Calculated properties

According to transition-state theory on rev-vdW-DF2//r²SCAN+rVV10, MoCl5 adsorbed on a full inhibitor layer of benzoic acid (bound by PhCOOH → C7H5O2* + ½ H2; 2.0 per nm²) on bare W(110) (1.48 nm² cell) (remark: not checked against measurements; the inhibitors move aside, over an unknown barrier; with estimated vibrations) has an activation energy for molecular desorption from the Arrhenius equation at 400 °C of 1.28 eV, a log10[k_des,mol (s⁻¹)] at 250 °C of 5.3, a log10[k_des,mol (s⁻¹)] at 400 °C of 8.1 and a log10[k_des,mol (s⁻¹)] at 550 °C of 9.8.
At the transition-state theory on optB88-vdW//r²SCAN+rVV10 level, bis(ethylcyclopentadienyl)manganese adsorbed on bare TiN(100) surface (1.16 nm² of surface per supercell) (remark: not checked against measurements; crowded by its periodic images; the adsorbed molecule has a nearly broken bond; the gas's spin state is unsure) shows an activation energy for molecular desorption from the Arrhenius equation at 250 °C of 1.96 eV, a log10[k_des,mol (s⁻¹)] at 150 °C of -3.2, a log10[k_des,mol (s⁻¹)] at 250 °C of 1.3, a log10[k_des,mol (s⁻¹)] at 350 °C of 4.3 and a log10[k_des,mol (s⁻¹)] at 450 °C of 6.5.
According to transition-state theory on optB88-vdW//r²SCAN+rVV10, (cyclopentadienyl)tris(dimethylamido)hafnium adsorbed on Cu (100), bare (1.01 nm² of surface per supercell) (remark: not checked against measurements; crowded by its periodic images; the adsorbed molecule has a nearly broken bond) has an activation energy for molecular desorption from the Arrhenius equation at 250 °C of 1.32 eV, a log10[k_des,mol (s⁻¹)] at 150 °C of 3.5, a log10[k_des,mol (s⁻¹)] at 250 °C of 6.5, a log10[k_des,mol (s⁻¹)] at 350 °C of 8.6 and a log10[k_des,mol (s⁻¹)] at 450 °C of 10.0.
According to transition-state theory on HSE06-D3(BJ)//r²SCAN+rVV10, tetrakis(dimethylamido)hafnium adsorbed on a full inhibitor layer of p-toluidine (bound by toluidine + OH* → C7H8N* + H2O; 4.2 per nm²), less one molecule per cell, on amorphous HfO2 with 6.7 OH per nm² (1.19 nm² cell) (remark: not checked against measurements; one patch of a glass that a learned potential made; with estimated vibrations) has an activation energy for molecular desorption from the Arrhenius equation at 250 °C of 0.80 eV, a log10[k_des,mol (s⁻¹)] at 150 °C of 9.5, a log10[k_des,mol (s⁻¹)] at 250 °C of 11.4 and a log10[k_des,mol (s⁻¹)] at 350 °C of 12.6.